the 180° domain wall on (100) in polar orthorhombic (Pca21) ZrO2, with the tetragonal pattern kept and the polar layers in register, at +2% biaxial strain across the polar axis
functional: r2SCAN
remark: not checked against measurements
wall energy: 138.2 mJ/m²
barrier for the whole wall to move one step (with oxygen staying in its cation tetrahedron): 73.7 mJ/m²
change in polarization across the wall (with oxygen staying in its cation tetrahedron): 84.7 μC/cm²

the 180° domain wall on (100) in polar orthorhombic (Pca21) HfO2, with the tetragonal pattern kept and the polar layers in register, strained across the polar axis by +3% along a and 0% along b
functional: r2SCAN+rVV10
remark: not checked against measurements
wall energy: 262 mJ/m²
barrier for the whole wall to move one step (with oxygen staying in its cation tetrahedron): 121.5 mJ/m²
field that removes the barrier for the whole wall to move at 0 K (with oxygen staying in its cation tetrahedron): 12 MV/cm
change in polarization across the wall (with oxygen staying in its cation tetrahedron): 94.1 μC/cm²
expansion across the wall: 6 pm